| compound | space group | system | method | remark | result |
|---|---|---|---|---|---|
| Mn2Ni5Co | P3m1 | - | SevenNet-l3i5 (machine-learned potential) | - | bulk modulus 285 GPa |
| Mn2IrRu2PtAl2 | P-4m2 | on the lattice of Mn2IrCo2PtAl2 | r2SCAN | - | net moment 0.9 μB/atom |
| SnPd2Te3Se3 | P3m1 | - | PBEsol | doubtful: it relaxed to a cell whose proportions differ from the given one's by over 8% | energy of formation -0.3 eV/atom |
| Y2S2Se | Imm2 | - | r2SCAN | - | volume 27 Å³/atom |
| In2AsPO6 | R3m | - | HSE06 | - | calculated band gap 3.4 eV |
| BaCuTe2 | P4/nmm | +1% biaxial strain in the (001) plane, other dimensions held | r2SCAN | - | density of states within about 0.2 eV of the Fermi level 0.243 states/eV per atom; energy relative to the unstrained cell 1.999 meV/atom; mean in-plane stress, positive in tension 0.959 GPa |
| CuInSbSe4 | Imma | on the lattice of CuInSbS4 | HSE06 | - | density of states within about 0.4 eV of the Fermi level 0.195 states/eV per atom |
| Ag2HgGeSe4 | Pmn2_1 | - | WC | - | calculated band gap 0.0 eV |
| Li2HgSnS2Se2 | Fmm2 | - | LDA | - | volume 23 Å³/atom |
| Hf2VC2N | Imm2 | - | PBEsol | - | volume 11 Å³/atom |
| Ga2NSb | P3m1 | +3% shear strain between [1-100] and [0001] | PBEsol | - | mean distance to the nearest neighbour 2.154 Å; shortest distance from N to its first shell of neighbours 1.949 Å; longest distance from N to its first shell of neighbours 2.099 Å |
| Mo3NbSe8 | P-6m2 | - | MS-PBEl | doubtful: it includes the strain energy of another functional's geometry | energy of formation -0.6 eV/atom |